{"formula": "monoclinic HfO2", "sg": "P21/c, no. 14", "case": "interstitial Cu atom adjacent to a Lu atom occupying a Hf lattice site, charge -1, spin 1/2, about C1 symmetry, nucleus: Cu with 4 O at 1.96 to 2.34 Å, 3 Hf at 2.59 to 2.74 Å and 1 Lu at 2.64 Å, part of the defect and with the most spin", "xc": "r²SCAN on HSE06 geometries", "remark": "this charge is never the stable one", "spin density integrated over the atom's Voronoi cell [electrons]": 0.269}
{"formula": "InP", "case": "interstitial H atom adjacent to a Si atom occupying an In lattice site, charge +1, spin 1/2, about C3v symmetry, nucleus: P with 1 Si at 2.27 Å and 3 In at 2.60 to 2.64 Å, 4.43 Å from the atom with the most spin, mean of 3 alike", "xc": "DFT-HSE06", "remark": "this charge is never the stable one", "spin density integrated over the atom's Voronoi cell [electrons]": 0.037, "s-orbital spin population in the atom's PAW sphere [electrons]": 0.002, "site-projected net spin of p character (PAW sphere) [electrons]": 0.011, "atomic d spin population ρ_d (PAW sphere) [electrons]": 0.003}
{"formula": "4H-SiC", "sg": "P63mc, no. 186", "case": "interstitial H atom adjacent to a vanadium atom occupying a Si lattice site, 4H polytype, charge 0, spin 1, on the quasi-cubic site of Si, about Cs symmetry, nucleus: V with 1 H at 1.74 Å and 5 C at 1.97 to 2.54 Å, part of the defect and with the most spin", "xc": "DD-PBE0 on HSE06 geometries", "spin density integrated over the atom's Voronoi cell [electrons]": 1.720}
{"formula": "ordered Hf0.5Zr0.5O2", "sg": "Pc, no. 7", "case": "W atom occupying a Hf lattice site adjacent to a La atom occupying a Hf lattice site, polar orthorhombic phase, Hf and Zr in alternate (001) planes, charge -2, spin 3/2, about C1 symmetry, nucleus: Zr with 7 O at 2.08 to 2.22 Å, 3.43 Å from the atom with the most spin", "xc": "DD-PBE0 on HSE06 geometries", "spin density integrated over the atom's Voronoi cell [electrons]": 0.010}
{"formula": "hexagonal La2O3", "sg": "P-3m1", "case": "Al on La's site next to Y on La's site, charge -1, spin 1/2, about Cs symmetry, nucleus: La with 7 O at 2.34 to 2.74 Å, 3.98 Å from the atom with the most spin, mean of 2 alike", "xc": "DD-PBE0 on HSE06 geometries", "spin density integrated over the atom's Voronoi cell [electrons]": 0.005}
{"formula": "Si", "case": "Se on a lattice site adjacent to S on a lattice site, charge +1, spin 1/2, about C3v symmetry, nucleus: Si with 4 Si at 2.35 to 2.36 Å, 3.86 Å from the atom with the most spin, mean of 3 alike", "xc": "DD-PBE0 on HSE06 geometries", "remark": "probably depends on the cell's size; sensitive to the k-mesh", "spin density integrated over the atom's Voronoi cell [electrons]": 0.006}
{"formula": "α-Al2O3", "sg": "R-3c, no. 167", "case": "interstitial Ru atom, charge -1, spin 1/2, about C1 symmetry, nucleus: Ru with 4 O at 2.01 to 2.52 Å and 3 Al at 2.19 to 2.28 Å, part of the defect and with the most spin", "xc": "r²SCAN on HSE06 geometries", "remark": "this charge is never the stable one", "spin density integrated over the atom's Voronoi cell [electrons]": 0.719}
{"formula": "monoclinic ZrO2", "case": "interstitial F atom adjacent to a Cl atom occupying an O lattice site, charge +1, spin 1/2, on the O site with 3 Zr at a mean 2.09 Å, about C1 symmetry, nucleus: F with 3 Zr at 2.19 to 2.50 Å, 1 O at 2.40 Å and 1 Cl at 2.49 Å, part of the defect, 3.96 Å from the atom with the most spin", "xc": "r²SCAN on HSE06 geometries", "remark": "this charge is never the stable one", "spin density integrated over the atom's Voronoi cell [electrons]": 0.008}
{"formula": "diamond-cubic Ge", "sg": "Fd-3m", "case": "interstitial vanadium (V, which isn't a vacancy), at the measured lattice, charge +1, spin 2, about Td symmetry, nucleus: Ge with 4 Ge at 2.43 to 2.51 Å and 1 V at 2.57 Å, 2.57 Å from the atom with the most spin, mean of 4 alike", "xc": "r²SCAN on HSE06 geometries", "remark": "a mean over unlike nuclei or directions", "spin density integrated over the atom's Voronoi cell [electrons]": 0.056}
{"formula": "α-quartz SiO2", "case": "Sn atom occupying a Si lattice site adjacent to a Hf atom occupying a Si lattice site, charge -1, spin 1/2, about C1 symmetry, nucleus: Sn with 4 O at 1.99 to 2.06 Å, part of the defect and with the most spin", "xc": "r²SCAN on HSE06 geometries", "remark": "a lower, rearranged state exists", "spin density integrated over the atom's Voronoi cell [electrons]": 0.454}
{"formula": "zinc-blende GaAs", "sg": "F-43m", "case": "Ir on Ga's site, charge 0, spin 1, about Cs symmetry, nucleus: Ga with 4 As at 2.45 to 2.46 Å, 4.01 Å from the atom with the most spin, mean of 2 alike", "xc": "r²SCAN on HSE06 geometries", "remark": "the ground state is unsure", "spin density integrated over the atom's Voronoi cell [electrons]": 0.028}
{"formula": "ZrSiO4", "sg": "I41/amd, no. 141", "case": "interstitial H atom, charge 0, spin 1/2, about C1 symmetry, nucleus: Zr with 8 O at 2.16 to 2.34 Å and 1 H at 2.53 Å, with the most spin", "xc": "DFT-HSE06", "remark": "this charge is never the stable one", "spin density integrated over the atom's Voronoi cell [electrons]": 0.721, "s-orbital spin population in the atom's PAW sphere [electrons]": 0.064, "site-projected net spin of p character (PAW sphere) [electrons]": -0.003, "atomic d spin population ρ_d (PAW sphere) [electrons]": 0.575, "f-orbital spin population in the atom's PAW sphere [electrons]": 0.001}
{"formula": "cubic Y2O3", "sg": "Ia-3, no. 206", "case": "Si atom occupying an Y lattice site adjacent to an Al atom occupying an Y lattice site, charge 0, spin 1/2, on the Y site with 6 O at a mean 2.28 Å and the Y site with 6 O at a mean 2.28 Å, about C1 symmetry, nucleus: Si with 4 O at 1.66 to 1.69 Å, part of the defect, 3.81 Å from the atom with the most spin", "xc": "DFT-HSE06", "remark": "this charge is never the stable one", "spin density integrated over the atom's Voronoi cell [electrons]": 0.005, "s-orbital spin population in the atom's PAW sphere [electrons]": 0.002, "site-projected net spin of p character (PAW sphere) [electrons]": 0.002}
{"formula": "beta-Ga2O3", "case": "Zn atom occupying a Ga lattice site adjacent to a Fe atom occupying a Ga lattice site, charge 0, spin 2, on the Ga site with 4 O at a mean 1.84 Å and the Ga site with 6 O at a mean 2.00 Å, about C1 symmetry, nucleus: Fe with 6 O at 1.75 to 2.13 Å, part of the defect and with the most spin", "xc": "DFT-HSE06", "spin density integrated over the atom's Voronoi cell [electrons]": 3.603, "s-orbital spin population in the atom's PAW sphere [electrons]": 0.013, "site-projected net spin of p character (PAW sphere) [electrons]": 0.020, "atomic d spin population ρ_d (PAW sphere) [electrons]": 3.537}
{"formula": "zinc blende Si0.5Ge0.5", "sg": "F-43m, no. 216", "case": "interstitial F atom adjacent to a B atom occupying a Si lattice site, an ordered alloy, charge -1, spin 1/2, about C3v symmetry, nucleus: Si with 4 Ge at 2.40 to 2.41 Å, 5.97 Å from the atom with the most spin, mean of 6 alike", "xc": "DFT-HSE06", "remark": "this charge is never the stable one; probably depends on the cell's size", "spin density integrated over the atom's Voronoi cell [electrons]": 0.008, "s-orbital spin population in the atom's PAW sphere [electrons]": 0.001, "site-projected net spin of p character (PAW sphere) [electrons]": 0.001}
{"formula": "GaP", "case": "interstitial H atom adjacent to a Si atom occupying a Ga lattice site, charge +1, spin 1/2, about C3v symmetry, nucleus: P with 1 H at 1.62 Å and 3 Ga at 2.34 Å, with the most spin", "xc": "DFT-HSE06", "remark": "this charge is never the stable one", "spin density integrated over the atom's Voronoi cell [electrons]": 0.367, "s-orbital spin population in the atom's PAW sphere [electrons]": 0.019, "site-projected net spin of p character (PAW sphere) [electrons]": 0.247, "atomic d spin population ρ_d (PAW sphere) [electrons]": -0.002}
{"formula": "GaN", "case": "P atom occupying a N lattice site adjacent to a F atom occupying a N lattice site, charge +1, spin 1/2, about C1 symmetry, nucleus: P with 4 Ga at 2.22 to 2.25 Å, part of the defect, 2.23 Å from the atom with the most spin", "xc": "DFT-HSE06", "remark": "this charge is never the stable one", "spin density integrated over the atom's Voronoi cell [electrons]": 0.025, "s-orbital spin population in the atom's PAW sphere [electrons]": 0.002, "site-projected net spin of p character (PAW sphere) [electrons]": 0.012, "atomic d spin population ρ_d (PAW sphere) [electrons]": 0.002}